Computed values

BaPo (Fm-3m) by r2SCAN meta-GGA => κ_L along the highest-κ direction at 300 K (r2SCAN, BTE) 5.60 W/(m K)
SrCaSi (Pnma, no. 62) by r2SCAN meta-GGA => κ_L along the highest-κ direction at 300 K (r2SCAN, BTE) 2.57 W/(m K)
samarium scandate (SmScO₃) (Pnma, no. 62) by r2SCAN meta-GGA => κ_L along the highest-κ direction at 300 K (r2SCAN, BTE) 4.93 W/(m K)
BaDyCuTe₃ (Cmcm, no. 63) by r2SCAN meta-GGA => κ_L along the highest-κ direction at 300 K (r2SCAN, BTE) 2.02 W/(m K)
Cd2ScSbO6 (R3) by r2SCAN meta-GGA => κ_L along the highest-κ direction at 300 K (r2SCAN, BTE) 4.54 W/(m K)
minrecordite CaZn(CO₃)₂ by r2SCAN meta-GGA => κ_L along the highest-κ direction at 300 K (r2SCAN, BTE) 4.51 W/(m K)
KZn₄Sb₃O₁₂ (R3, no. 146) by r2SCAN meta-GGA => κ_L along the highest-κ direction at 300 K (r2SCAN, BTE) 5.77 W/(m K)
Sc₂GeTe₄ (C2/m, no. 12), temperature: 300 by r2SCAN+rVV10 => κ_L along the highest-κ direction at 300 K (r2SCAN, BTE) 1.92 W/(m K), Tr(κ_L)/3 of the isotopically pure material at 300 K (BTE, r2SCAN functional) 1.45 W/(m K), 4-phonon to total scattering rate ratio for heat-carrying modes (phonon BTE, r2SCAN, 300 K) 15.3 %, phonon MFP at 50% of cumulative κ_L at 300 K from the Boltzmann transport equation with r2SCAN 16.9 nm, lattice thermal conductivity along the a axis at 300 K from the Boltzmann transport equation with r2SCAN 1.07 W/(m K), lattice thermal conductivity along the b axis at 300 K (BTE, r2SCAN) 1.92 W/(m K)